Simulation summary

| crystal | space group | case | theory | distance between the Ga-Bi neighbours that the load stretches most (at 0% shear strain) [Å] | distance between the Ga-Bi neighbours that the load stretches most (at 1.4% shear strain) [Å] | distance between the Ga-Bi neighbours that the load stretches most (at 3.5% shear strain) [Å] | distance between the Ga-Bi neighbours that the load stretches most (at 7% shear strain) [Å] | distance between the Ga-Bi neighbours that the load stretches most (at 10.5% shear strain) [Å] | distance between the Ga-Bi neighbours that the load stretches most (at 14% shear strain) [Å] |
|---|---|---|---|---|---|---|---|---|---|
| GaAs | F-43m | ordered alloy with Bi on 1 of 8 As sites, neutral Ga8As7Bi cell of symmetry F-43m, in shear on (111) along [11-2], other stresses relaxed | DFT-r2SCAN | 2.617 | 2.621 | 2.625 | 2.631 | 2.640 | 2.649 |